Computed values

Crystal & Space group & System & Method & Remark & Result \\
\hline
nitrogen vacancy with an added hydrogen atom near the interface of SiO$_{2}$ deposited on the polar faces of GaN & - & at a depth of 3.9 Å in GaN, measured from interface 1 between its Ga face (0001) and SiO$_{2}$ & DFT-r2SCAN & one site in one model; the passivant doesn't stay bonded at the defect; not checked against measurements & binding energy (positive if bound) relative to a free H atom (charge +2 before and after) 3.37 eV; binding energy (positive if bound) relative to a free H atom (Fermi level at the VBM of GaN) 3.33 eV; binding energy (positive if bound) relative to a free H atom (Fermi level at mid-gap of GaN) 2.15 eV \\
rhombohedral yttrium oxyfluoride & R-3m & $\mathrm{Ag_{Y}}$ & DFT-HSE06 & - & emission width at 300 K (electron capture at charge -1) 0.73 eV \\
AlN (aluminum nitride) & - & ($\mathrm{Y_{Al}}$–$\mathrm{N_{i}}$) defect complex, charge +2, spin 1/2, about C1 symmetry, nucleus: N with 4 Al at 1.82 to 1.91 Å, 3.33 Å from the atom with the most spin & DFT-HSE06 & - & isotropic ¹⁴N hyperfine coupling a 5.32 MHz; axial ¹⁴N hyperfine coupling b (A∥ = a + 2b) 1.61 MHz; quadrupole coupling eQVzz/h of ¹⁴N -0.43 MHz; field-gradient asymmetry η 0.68; net spin on the atom (in its Voronoi cell) 0.028 electrons; net s spin on the atom (in its PAW sphere) 0.002 electrons \\
hydroxyl-terminated hexagonal La$_{2}$O$_{3}$(0001) with a surface OH density of 10.0 nm⁻² & - & reaction O-La(C5H5)2* + H2O → O-La(C5H5)(OH)* + CpH (co-reactant's ligand exchange; following O-H* + LaCp3 → O-La(C5H5)2* + CpH; the grafted La is bonded to one O and two OH of the surface), in-plane supercell area 1.20 nm² & transition-state theory on RPBE//r²SCAN+rVV10 & r2SCAN+rVV10 missed its lab check on barriers; the barrier may be largely the molecule's release from another site; the reference surface relaxed to a lower form; the surface rearranged as it relaxed & log10 of the rate constant of crossing the barrier in s⁻¹ (from the adsorbed state, 400 °C) 9.4 \\
polar orthorhombic ZrO$_{2}$ (space group Pca2_1) with 12.5% of the cations replaced by Sc and 6.25% by Mo & - & zero external stress, one Zr$_{26}$Sc$_{4}$Mo$_{2}$O$_{64}$ SQS supercell, one domain, index 1 for the long axis and 3 for the polar axis, pointing along P relative to fluorite & DFT-PBEsol & not checked against measurements; uncertain, as one strain is very soft & piezoelectric constant d33 -2.9 pm/V; piezoelectric constant d31 -5.7 pm/V; piezoelectric constant d32 -3.5 pm/V; piezoelectric constant d15 -6.4 pm/V; piezoelectric constant d24 9.5 pm/V \\
2H-tungsten diselenide & P6$_{3}$/mmc & $\mathrm{N_{Se}}$, spin-polarized, total moment 1 μB at charge state 0 and 0 μB at charge state -1 & DD-r²SCAN & such values missed their lab check & vertical emission energy if radiative (electron capture at charge 0) 1.05 eV; vertical photoionization energy (electron release from charge -1) 1.10 eV; vertical emission energy if radiative (hole capture at charge -1) 0.34 eV; vertical photoionization energy (hole release from charge 0) 0.39 eV \\
Si(111), with one OH on each top Si atom & - & reaction O-H* + InMe3 → O-InMe2* + CH4 (first ligand exchange), A$_{cell}$ = 1.15 nm² & transition-state theory on RPBE//r²SCAN+rVV10 & r2SCAN+rVV10 missed its lab check on barriers & log10 of the rate of crossing the barrier in s⁻¹ (from the gas at 1 Torr, per free site, 100 °C) -10.8; log10 of the rate of crossing the barrier in s⁻¹ (from the gas at 1 Torr, per free site, 200 °C) -8.7; log10 of the rate of crossing the barrier in s⁻¹ (from the gas at 1 Torr, per free site, 300 °C) -7.4; log10 of the rate of crossing the barrier in s⁻¹ (from the gas at 1 Torr, per free site, 400 °C) -6.4 \\
2H-MoTe2 & P63/mmc & interstitial Pt & r²SCAN+rVV10 with HSE06 band edges & a lower state may be missing; a further charge may be stable & only stable charge 0.00 e \\
the reaction 3 Al(CH3CH(CH2)CH3)3(g) + Ni(CH2CHCH2)Cp(g) → NiAl(s) + Al(CH3CH(CH2)CH3)2Cp(g) + Al(CH3CH(CH2)CH3)2(CH2CHCH2)(g) + 5 CH3C(CH2)CH3(g) + 5/2 H2(g) & - & - & r²SCAN+rVV10//rev-vdW-DF2 & this method missed its lab check, putting depositions too far uphill & electronic reaction energy 1.67 eV; reaction free energy with each gas at 1 bar (200 °C) -2.92 eV; reaction free energy with each gas at 1 bar (300 °C) -3.73 eV; reaction free energy with each gas at 1 bar (400 °C) -4.55 eV \\
SiH$_{2}$Cl$_{2}$ on GaN(10-10) capped by one F per surface Ga and one H per surface N & - & undissociated, 1.01 molecules/nm² & r²SCAN+rVV10 & not checked against measurements; at best metastable, as a reacted form is lower in r2SCAN+rVV10 & adsorption energy (negative if bound) -0.54 eV \\
amorphous multicomponent oxide with In, Ga and Zn cations in a mole ratio of 2:1:3 & - & In atom (bonded to 5 O; to 6 O without the defect; 3.04 Å from the defect) at interstitial H (charge -1; as H on metal; nearest metals Zn at 1.7 Å, Zn at 1.7 Å, Zn at 2.5 Å, Zn at 2.7 Å and In at 3.0 Å) & LAK on r²SCAN geometries & such values missed their lab check, which had only other elements; a learned potential made the glass; usually not the lowest form at this charge; includes a lasting rearrangement of the glass & quadrupole coupling C_Q of ¹¹⁵In -290 MHz \\
Al7BN8 & Cm & W on B's site, an ordered alloy & DFT-r2SCAN & - & Bader charge of the W atom (defect charge +3) 2.58 e; Bader charge of the W atom (defect charge +2) 2.30 e; Bader charge of the W atom (defect charge +1) 1.98 e; Bader charge of the W atom (defect charge -1) 1.15 e \\